Calculated properties

Calculations on AlN(10-10), with one NH2 on each top Al and one H on each top N, after adsorbing 2.2 HF per nm² (0.93 nm² cell) with r2SCAN+rVV10 yield a mean atoms-in-molecules (AIM) charge by Bader partitioning for added F with Al coordination number 1 of -0.90 e and a ⟨d(F–Al)⟩ for added F bonded to 1 Al of 1.690 angstrom.
Calculations on a monoclinic HfO2(001) surface, aminated to give 3.8 bridging NH2 and 3.8 bridging OH per nm², onto which 5.7 HF per nm² have been adsorbed (1.05 nm² cell) with r2SCAN+rVV10 (remark: a rebuilt layer, which a real surface needn't reach; the starting surface has a lower form) yield a mean atoms-in-molecules (AIM) charge by Bader partitioning for added H with N coordination number 1 of 0.39 e and a ⟨d(H–N)⟩ for added H bonded to 1 N of 1.015 angstrom.
With r2SCAN+rVV10, we obtain for Si(110), with one H on each top Si atom, after adsorbing 4.8 HCl per nm² (1.25 nm² cell) (remark: a rebuilt layer, which a real surface needn't reach) a mean atoms-in-molecules (AIM) charge by Bader partitioning for added Cl with Si coordination number 1 of -0.77 e and a ⟨d(Cl–Si)⟩ for added Cl bonded to 1 Si of 2.058 angstrom.